HISS predicts that the Cu_i defect in α-Al2O3 (spin state with total moment 1 μB for defect charge +2 and 0 μB for defect charge +1) (remark: such values missed their lab check) has a 0 K emission peak width (FWHM) for capture of a CBM electron by the +2 charge state of 0.85 eV and a PL FWHM (0 K, hole capture, initial charge +1) of 0.79 eV.
PBEsol on r2SCAN geometries gives W_i diffusion in TaN (space group P-62m) (remark: not checked against measurements) an activation energy for migration within the (001) plane of 2.13 eV and an activation energy for migration in three dimensions of 2.29 eV.
r2SCAN+rVV10//rev-vdW-DF2 predicts that the splitting of surface-bound Si2H6 into 2 surface-bound SiH3 fragments on molybdenum(110) with a pre-existing iodine coverage of 6.2 atoms per nm² (cell cross-section 1.12 nm^2) (remark: not checked against measurements; it may split as it lands; an adsorbed state may be short-lived) has an energy of reaction with all species adsorbed separately of -1.51 eV.
r2SCAN ΔSCF gives the P_Si-C_Si associate in 4H-SiC (space group P63mc) (4H polytype, charge -1, on the Si site with 4 C at 1.88 to 1.89 Å, atom: C with 1 P at 1.70 Å and 2 Si at 1.81 to 1.82 Å, 1.7 Å from the defect) (remark: such values missed their lab check) a C 1s BE shift referenced to the same crystallographic site in the pristine host of -1.37 eV, a C 1s core-level binding energy shift relative to the average over C sites in the perfect crystal of -1.39 eV, a C 1s initial-state CLS vs. the equivalent site in defect-free bulk of -1.25 eV and a final-state contribution to the C 1s core-level shift relative to the same site in the perfect crystal of -0.12 eV.
DD-PBE0 predicts that the fluorine-on-oxygen substitutional defect in InGaZnO4 (amorphous, 3 K/ps cooling) (where the host O had bonds of 1.82 Å to Ga, 1.91 Å to Zn and 2.07 Å to In) (remark: a learned potential made the glass; not checked against measurements; one site in one model) has a Fermi level, counted upwards from the conduction band minimum, at which the ion takes two electrons and parts into a neutral O vacancy and a distant ion (charge +1) of 0.18 eV.
r2SCAN on r2SCAN+rVV10 geometries predicts that a substrate-free ultrathin film of anatase-type TiO2 (parent space group I41/amd, (101) orientation, 6 cation layers) (2×1 cell, bare faces, 1 aluminum in place of titanium and 1 fluorine in place of oxygen per 39 Å² cell, dopants in the second cation layer) (remark: the same calculation in r2SCAN+rVV10 missed its lab check) has a dopant site energy relative to the mid-film position (negative = more stable) of -0.047 eV per Al.
LC-ωPBE-D3(BJ)/SMD//B3LYP-D4 gives the aqueous oxidation of the Si-Si bond of SiH(SiH3)F-SiH3 (a cluster model of silicon) by H2O2 with HCl (3 further explicit waters, etchant at 1 mol/L, its parts already together, multistep oxidation) (remark: this method missed its lab check; the change with temperature is unreliable) a decadic logarithm of the Eyring–Polanyi rate per bond in s⁻¹ at 80 °C with the pre-formed etchant complex at 1 mol dm⁻³ of -5.6.
HSE06 on r2SCAN geometries predicts that an In atom (bonded to 5 O; 2.26 Å from the defect) at an O vacancy with one H 4.1 Å away (charge +1; as H on metal; the missing O was bonded to 4 In; the metals nearest to the vacant site are In at 2.2 Å, In at 2.3 Å, In at 2.5 Å, In at 2.7 Å and Zn at 2.9 Å) in amorphous indium zinc oxide with an atomic In:Zn ratio of 5:1 (remark: such values missed their lab check, which had only other elements; a learned potential made the glass) has an indium-115 quadrupolar coupling C_Q of -208 MHz.
r²SCAN gives an O atom (bonded to 2 Ga and 1 Zn; 3.99 Å from the defect) at interstitial H (charge -1; as a hydroxyl; nearest metals Ga at 2.5 Å, Ga at 2.5 Å, Ga at 2.6 Å, Ga at 3.0 Å and Ga at 3.1 Å) in amorphous gallium zinc oxide with an atomic Ga:Zn ratio of 2:1 (remark: not checked against measurements; a learned potential made the glass; metals trap two of the electrons; includes a lasting rearrangement of the glass; without the cell's charged background, about 0.2 eV higher per unit of positive charge; with the core hole its sign may differ) an O 1s XPS binding energy shift (initial-state approximation) referenced to the mean of all O sites in the defect-free film of -0.38 eV and an initial-state contribution to the O 1s binding energy shift, referenced to the same atom with no defect present of 0.14 eV.
r2SCAN molecular dynamics predicts that the recoil ejection of Si from the surface of (111)-oriented Si slab with one Si-H bond per top atom, to which 2.6 HCl per nm² is then added (kick along the outward normal to the Si atom and not to its ligands, which has 1 Si-Si and 3 Si-Cl bonds to the surface or its ligands and lies 0.82 Å below the highest atom, 1.15 nm² cell at 0 K, one trajectory after a recoil of 4.707 eV, the departing fragment being the kicked atoms with any ligands that hung on them, less any that have broken away) has a m_sph of the departing fragment at t = 49.21 fs of 0.51 μB.
HSE06 on r2SCAN geometries gives an O atom (bonded to 4 In; 3.10 Å from the defect) at an O vacancy holding two H (charge +2; as one H on metal and a hydroxyl; the missing O was bonded to 4 In; nearest metals In at 2.1 Å, In at 2.1 Å, In at 2.4 Å, In at 2.6 Å and In at 3.5 Å) in amorphous In2O3 (remark: such values missed their lab check; a learned potential made the glass; the sign means little, as η is near 1) a C_Q (e²qQ/h) of ¹⁷O of -1.31 MHz.
r²SCAN gives an O atom (bonded to 2 Ga and 2 Zn; 3.43 Å from the defect) at interstitial H (charge -1; as a hydroxyl; nearest metals Zn at 2.4 Å, Ga at 2.4 Å, In at 2.7 Å, Zn at 2.8 Å and Zn at 2.8 Å) in amorphous In-Ga-Zn-O (In:Ga:Zn = 1:3:2) (remark: such values missed their lab check; a learned potential made the glass; metals trap two of the electrons, and in HSE06 such forms are almost never as stable as charge +1; the sign means little, as η is near 1) a C_Q (e²qQ/h) of ¹⁷O of 1.82 MHz and an EFG asymmetry parameter η of 0.94.